DFT results

Compound & Space group & Case & Functional & Density of states within about 0.4 eV of the Fermi level [states/eV per atom] \\
\hline
calcium rhodium gallium germanide Ca3RhGa3Ge2 & P-62m, no. 189 & - & DFT-HSE06 & 0.395 \\
Mg-La compound MgLa7 & Fm-3m, no. 225 & neutral Mg-site vacancy (V_Mg), simulation box of 32 atoms & r2SCAN+SOC & 1.381 \\